DFT results

sapphire (alumina), vanadium at the Al position, charge +1, spin 1/2, about C1 symmetry, nucleus: O with 1 V at 1.80 Å and 3 Al at 1.91 to 2.07 Å, 1.8 Å from the atom with the most spin; HSE; smallest-magnitude principal value of the ¹⁷O hyperfine tensor: 4.02 MHz; ¹⁷O principal hyperfine coupling constant (middle by magnitude): 4.70 MHz; ¹⁷O HFC principal value A_ii (greatest in magnitude): 7.44 MHz; core-polarization contribution to the ¹⁷O isotropic hyperfine coupling constant: -4.64 MHz
non-crystalline In-Ga oxide of metal composition In:Ga = 1:1, In atom (bonded to 5 O; 3.84 Å from the defect) (the lower in shift of 2 such) at an O vacancy holding one H (charge +1; as H on metal; the missing O was bonded to 1 In and 2 Ga; nearest metals Ga at 1.6 Å, In at 2.1 Å, Ga at 2.1 Å, In at 3.5 Å and Ga at 3.7 Å); r²SCAN (remark: not checked against measurements; a learned potential made the glass; without the cell's charged background, about 0.2 eV higher per unit of positive charge; with the core hole its sign may differ); initial-state In 1s binding energy relative to the average for indium in the defect-free film: -0.10 eV; initial-state chemical shift of the In 1s XPS binding energy from the same atom's defect-free value: 0.09 eV